Formula	System	Method	Remark	Stable charge with the Fermi level at the VBM of amorphous La2O3 [e]	Stable charge with the Fermi level at the CBM of amorphous La2O3 [e]
O vacancy with added F near the amorphous La₂O₃/amorphous SiO₂ interface	at a depth of 2.4 Å in amorphous La₂O₃ from interface 1	HSE06	one site in one model; shallow levels aren't counted; includes a wider rearrangement of the stack	1	-1